Task: estimate the r²SCAN result for a (100)-oriented surface of MgHg4SeTe4 in #44 (4.6 Å thick film).
Answer: E_vac − E_VBM 5.3 eV